Calculated properties

| Compound | System | Theory | Remark | Net Ru growth per cycle (300 °C) [atoms/nm²] |
|---|---|---|---|---|
| thermal ALD of Ru on Ru(10-11) using Ru(Me-amd)2(CO)2 and HCOOH | doses: 10 Pa for 2 s then 100 Pa for 10 s, with 5 s purges, Me-amd: N,N'-dimethylacetamidinate | a mean-field microkinetic model on r²SCAN+rVV10//rev-vdW-DF2 (worse than guessing on published processes) | this model missed its lab check; the precursor already loosens a ligand as it lands; the model has no sink for the precursor's carbon, so any that stays limits growth; self-limited growth, with solid C favoured | 1.6 |